Computed values

PBE0-D3(BJ)//ωB97X-D3(BJ) run on the gas-phase protolysis Ta(CH3)Cl2F2 + HF → TaCl2F3 + CH4 (remark: the same calculation in ωB97M-V missed its lab check on transition metals' reaction enthalpies) finished: molar reaction enthalpy Δ_rH at T = 298 K = -155.6 kJ/mol
r²SCAN+rVV10 run on Y/1H-MoSe2 free-standing monolayer with a four-Se vacancy cluster made of two adjacent empty columns (one Y atom) (remark: not checked against measurements; the highest hop lies on one face, not in the crossing; leaving the opening costs more) finished: through-sheet diffusion barrier from the deepest site = 0.96 eV
r²SCAN+rVV10 run on α-PdCl2(110), reaction Pd* + 2 Cl* + 2 PMe3(g) → Pd vacancy + PdCl2(PMe3)2(g) at a top Pd atom (originally bonded to 4 Cl), 1.55 nm² cell (remark: not checked against measurements) finished: overall reaction energy, normalised to the number of atoms removed = 0.07 eV
LAK on r²SCAN geometries run on amorphous multicomponent oxide with In, Ga and Zn cations in a mole ratio of 1:4:1, O atom (bonded to 3 Ga and 1 Zn; to 3 Ga without the defect; 2.62 Å from the defect) at interstitial H (charge -1; as H on metal; nearest metals Ga at 1.6 Å, Zn at 2.7 Å, Ga at 3.1 Å, Ga at 3.2 Å and Zn at 3.3 Å) (remark: such values missed their lab check; a learned potential made the glass; usually not the lowest form at this charge) finished: NQCC C_Q for ¹⁷O = -3.04 MHz
LAK on r²SCAN geometries run on amorphous multicomponent oxide with In, Ga and Zn cations in a mole ratio of 1:1:4, O atom (bonded to 4 Zn; 2.88 Å from the defect) at an O vacancy holding one H (charge +1; as H on metal; the missing O was bonded to 2 Ga and 2 Zn; nearest metals Ga at 1.8 Å, Ga at 1.9 Å, Zn at 2.5 Å, Zn at 2.7 Å and Zn at 3.3 Å) (remark: such values missed their lab check; a learned potential made the glass; includes a lasting rearrangement of the glass; the sign means little, as η is near 1) finished: NQCC C_Q for ¹⁷O = -1.99 MHz
HSE06 run on cubic ordered In0.75Al0.25As [#215], substitutional Pt on the Al site, chemically ordered alloy, elemental reservoirs (Δμ_i = 0 for all species) (remark: a lower state may be missing; a hybrid suits this metal reservoir poorly; not checked against measurements) finished: formation energy (E_F = E_g/2) = 2.31 eV, energetically most favorable charge state, Fermi level halfway between VBM and CBM = 0.00 e, ΔE_f(q = +1) with the Fermi energy at the VBM = 1.96 eV, ΔE_f(q = 0) with the Fermi energy at the VBM = 2.31 eV
PBEsol ΔSCF on HSE06 geometries run on Si3N4/Si(111) stack, N atom (bonded to 1 H at 1.04 Å and 3 Si at 1.79 to 1.90 Å; 5.2 Å from the defect's centre; 1.6 Å into the amorphous Si3N4 from the interface) at an N vacancy (charge +1; 1.2 Å into the amorphous Si3N4 from the interface) in a stack (remark: atoms' shifts narrowly missed their lab check; one small model of the interface; atoms move off their sites) finished: N 1s chemical shift relative to the same atom in the absence of the defect = 1.84 eV, initial-state term of ΔE_B(N 1s) relative to the same atom in the defect-free model = 2.10 eV, final-state relaxation contribution to the N 1s BE shift vs. the same atom with no defect = -0.26 eV
LAK on r²SCAN geometries run on amorphous In-Ga-Zn oxide (In:Ga:Zn = 1:2:1), O atom (bonded to 2 Ga and 1 Zn at 1.88 to 1.95 Å), defect-free, quenched sample 8 (remark: such values missed their lab check; a learned potential made the glass) finished: NQCC C_Q for ¹⁷O = 3.84 MHz